First-principles data

PH3 adsorbed on Rh(211) was studied in RPBE//rev-vdW-DF2 (remark: the same calculation in rev-vdW-DF2 missed its lab check), where its E$_{ads}$ (negative if bound) equals -1.17 eV.
One H2O molecule in amorphous Si$_2$N$_2$O network (site of lowest insertion energy in one supercell, nearest atom of the unperturbed glass 3.14 Å from its center, tightest contact H–N 2.48 Å) was studied in r²SCAN on r²SCAN+rVV10 geometries (remark: not checked against measurements; a learned potential made the glass; for the intact gas, which may also react with the glass), where its solution energy E$_{sol}$ (gas-phase reference, negative = bound) equals -0.40 eV.
Within r2SCAN meta-GGA, an In atom (bonded to 5 O; to 6 O without the defect; 3.33 Å from the defect) at interstitial H (charge -1; as a hydroxyl; nearest metals Zn at 2.5 Å, Ga at 2.5 Å, In at 2.7 Å, In at 2.8 Å and Ga at 3.0 Å) in a-InGaZnO (In:Ga:Zn = 3:2:1) (remark: such values missed their lab check, which had only other elements; a learned potential made the glass; metals trap two of the electrons, and in HSE06 such forms are almost never as stable as charge +1) is found to have a ¹¹⁵In C_Q of 335 MHz and a quadrupole asymmetry parameter η of 0.79.
Within transition-state theory on optB88-vdW//r²SCAN+rVV10, the reaction O-H* + Ru(tmm)(CO)3 → O-Ru(CO)3(tmm·H)* (Ru(tmm)(CO)3 = tricarbonyl(trimethylenemethane)ruthenium) at a full inhibitor layer of trimethoxy(propyl)silane (bound by Si(nPr)(OMe)3 + H* → SiC5H13O2* + CH4O; 1.6 per nm²), less one molecule per cell, on amorphous Ta$_2$O$_5$ with 4.7 OH/nm² (in-plane cell area 1.27 nm², pressure of the gas 10 Pa) (remark: not checked against measurements; one patch of a glass that a learned potential made; the product can fall back, so it assumes a further step that takes 1 s; the slab has a lower form; with estimated vibrations) is found to have a log10 of the net rate per site in s⁻¹ at 150 °C, ignoring competing reactions of -3.8, a log10 of the net rate per site in s⁻¹ at 250 °C, ignoring competing reactions of -4.3 and a log10 of the net rate per site in s⁻¹ at 350 °C, ignoring competing reactions of -5.9.
Within HSE06-D3(BJ)//r²SCAN+rVV10, the reaction Zr(CH3)3* + F* → Zr vacancy + ZrF(CH3)3(g) at a top Zr atom (originally bonded to 6 F) on beta-ZrF$_4$ ($\bar{1}$11) (cell area 1.80 nm²) (remark: not checked against measurements) is found to have an etch product desorption energy of 1.81 eV.
Within ωB97M-V//ωB97X-D3(BJ), the gas-phase dissociation SnH2Et⁻ → SnHEt⁻ + H (remark: not checked against measurements) is found to have a dissociation energy (T = 0 K) of 2.82 eV.
Within ωB97X-D3(BJ), the transition state of the gas-phase ligand exchange NbBr5 + SiH3N(CH3)2 → Nb(N(CH3)2)Br4 + SiH3Br (singlet PES) is found to have an absolute value of the imaginary frequency of 134 cm⁻¹ and a total Hirshfeld charge of the reactant 1 fragment of 0.07 e.
A defect pair of an As substitutional on Si and an interstitial H atom in quartz (silica) (P3$_2$21) (total magnetic moment 0 μB for q = 0 and 1 μB for q = -1) was studied in HSE06 hybrid DFT (remark: it has rearranged away from the named sites; one charge is never the lowest (negative U); from an extrapolated curve; such values missed their lab check), where its Franck–Condon energy E$_{FC}$ in final charge state -1, from the ground-state geometry of initial charge state 0 equals 3.10 eV.
Within r2SCAN meta-GGA, an O atom (bonded to 3 In and 1 Zn; 3.88 Å from the defect) at interstitial H (charge +1; as a hydroxyl; nearest metals Zn at 2.3 Å, Zn at 2.5 Å, In at 2.6 Å, Zn at 2.9 Å and In at 2.9 Å) in a-InZnO (In:Zn = 1:1) (remark: not checked against measurements; a learned potential made the glass; without the cell's charged background, about 0.2 eV higher per unit of positive charge; with the core hole its sign may differ) is found to have an initial-state O 1s core-level binding energy shift relative to the O average in the defect-free film of 0.18 eV and an O 1s binding energy shift in the initial-state approximation, relative to the same atom without the defect of 0.05 eV.
Within r2SCAN meta-GGA, Cl substituting for Si at the Σ3 (112)[1-10] symmetric tilt grain boundary in fluorite CoSi2 (0.96 solutes per nm² of boundary) (remark: not checked against measurements) is found to have a segregation energy at the most favourable site relative to the corresponding bulk CoSi$_2$ site, negative if bound of -1.17 eV.
Within r²SCAN-D4//ωB97X-D3(BJ), the gas-phase dissociative ionization e⁻ + TeH(SH) → TeH + SH⁺ + 2 e⁻ (remark: not checked against measurements) is found to have a reaction threshold energy from thermochemistry at 0 K of 12.46 eV.
SiClF/NiSi(010) (Ni/Si-terminated, axis convention b < a < c) was studied in r²SCAN+rVV10//rev-vdW-DF2 (remark: the same calculation in rev-vdW-DF2 missed its lab check), where its E$_f$ (vs. HF(g), SiH$_4$(g), HCl(g), H$_2$(g)) equals -3.43 eV.